DFT results

crystal	symmetry	system	functional	remark	result
In$_3$MgCa$_4$	R$\bar{3}$m	Hg at the In position (HgIn) (14-fold site), site fraction 1/12	DFT-HSE06	-	ΔE$_{sub}$ -0.03 eV
NiIrO$_4$	I4$_1$md	-	SevenNet-l3i5 (machine-learned potential)	without LO-TO splitting	ω$_{max}$(Γ) 674 cm^-1
CdBr$_2$	R$\bar{3}$m	two-dimensional crystal, layer number N = 1	optB86b-vdW	-	E$_{vac}$ − E$_{VBM}$ 7.36 eV
Bi$_2$OS$_2$	Cmc2$_1$	neutral S vacancy (VS) (3-fold site), pure-element reservoirs, 30-atom supercell	DFT-r2SCAN	-	defect formation enthalpy ΔH$_f$ 1.98 eV
Al$_6$Sc$_2$Y	P6/mmm	(10$\bar{1}$0) surface plane, film 20.1 angstroms in thickness	DFT (LDA)	-	work function 4.46 eV
CaAgF4	I41/a	(001) surface, 10.1 Å film	DFT-r2SCAN	-	surface formation energy 0.43 J m⁻²
HgAg$_2$GeTe$_4$	I$\bar{4}$	Co at the Ag position (CoAg) (site 1 of 2), site fraction 1/8	PBEsol+SOC	doubtful	total spin magnetic moment of the cell 2.037 μ_B
In$_4$PAsBiSb	Pm	-	DFT-r2SCAN	-	formation energy -0.22 eV per atom
Ni$_4$PdTi	F$\bar{4}$3m	neutral Ni vacancy (VNi), 24-site supercell	HSE12	-	D(E) averaged from about 0.4 eV below to about 0.4 eV above E$_F$ 0.289 states/eV per atom; spin polarisation near the Fermi level 20.34 %; total spin magnetic moment of the cell 8.388 μ_B; max. atomic spin moment m$_s$ 1.036 μ_B
FeNbGe	Pnma	(010) surface plane, film 3.8 angstroms in thickness	HSE12s	doubtful: the cells may be in different spin or electronic states, so their differences needn't come from the stated change	work function 4.57 eV
beta-MoGe$_2$	-	Nb at the Ge position (NbGe), site fraction 1/18	DFT-PBEsol	-	D(E) averaged from about 0.4 eV below to about 0.4 eV above E$_F$ 0.312 states/eV per atom
Ni$_4$Pt$_2$Mn	P$\bar{1}$	-	MACE-MPA-0 (machine-learned potential)	-	volume 12.9 A^3/atom
HgAg$_2$SiS$_2$Se$_2$	C2	As at the Se position (AsSe), site fraction 1/8	DFT-HSE06	doubtful: it includes the strain energy of another functional's geometry	ΔE$_{sub}$ 1.57 eV
Sc$_3$CAs	Cmcm	neutral As vacancy (VAs), pure-element reservoirs, 30-atom supercell	r2SCAN+SOC	-	defect formation enthalpy ΔH$_f$ 4.08 eV
Al$_4$InN$_2$P$_3$	R3m	(11$\bar{2}$0) surface plane, film 3.6 angstroms in thickness	DFT-r2SCAN	-	E$_{vac}$ − E$_{VBM}$ 5.74 eV
Ca2AlSi	-	(010) film, about 11 Å thick (on the ordered crystal's own axes), with Zr for the outermost Ca	DFT-HSE06	-	work function 4.10 eV
Pt8CuAg	P4/m	-	MACE-MPA-0 (machine-learned potential)	-	v$_t$ (polycrystal) 1.772 km/s; Debye characteristic temperature from elastic data 239.2 K
Cu7Zn2Ga2	Imm2	(010) surface, 16.2 Å film	MS-B86bl	-	D(E) averaged from about 0.2 eV below to about 0.2 eV above E$_F$ 0.288 states/eV per atom
La2YPt2	P4/mbm	neutral Y vacancy, 30-atom cell, from the pure elements	DFT-PBEsol	-	defect formation enthalpy ΔH$_f$ 1.30 eV
rocksaline MoMgN$_2$	-	Bi at the Mg position (BiMg), site fraction 1/8	DFT-r2SCAN	-	computed largest energy gap near the Fermi level 0.693 eV; computed occupied-unoccupied gap 0.000 eV
SnInSe$_3$	-	two-dimensional crystal	HISS	-	computed largest energy gap near the Fermi level 1.847 eV; computed occupied-unoccupied gap 1.847 eV
Ag$_5$Au$_3$	I$\bar{4}$m2	(100) surface plane, film 4.1 angstroms in thickness	HISS	-	work function 4.59 eV
AlSr$_2$BaO$_4$F	I4/mcm	Bi at the Sr position (BiSr), site fraction 1/8	DFT-r2SCAN	-	computed largest energy gap near the Fermi level 2.315 eV; computed occupied-unoccupied gap 1.195 eV
ZrHf$_2$C$_2$N	P3m1	B at the C position (BC) (next to 6 Hf), dopant: B, 12.5%	DFT-r2SCAN	-	D(E) averaged from about 0.4 eV below to about 0.4 eV above E$_F$ 0.164 states/eV per atom